DFT results

r²SCAN gives the (011) surface of Lu6Ni2Sn [Immm] (no spin) an electron work function of 3.40 eV. HSE predicts that Fe2WO6 [Pbcn] has a Heyd–Scuseria–Ernzerhof (HSE06) bulk modulus B of 208 GPa, a shear modulus (HSE06) of 77.3 GPa and a HSE06 Young's modulus of 206 GPa. r2SCAN+rVV10 predicts that SnSiTe3 [P-31m] has an enthalpy of formation of -0.19 eV per atom. r2SCAN+U gives Nb2MoO6 [P2/c, #13] (remark: the magnetic order is undecided) a max. atomic moment of 1.80 Bohr magnetons, a μ_0M_s of 0.00 T and an energy change from FM to the most stable non-FM ordering of -1 meV per magnetic atom.